Simulation summary

## Mg3Ir2PdIn3 in P-62m, (10-10) surface, 6.6 Å film
DFT-PBEsol results
electron work function: 4.21 eV